Computed values

Gd-Rh compound Gd7Rh3 in P63mc, no. 186 by r2SCAN -> density of states at the Fermi energy 0.78 per eV per atom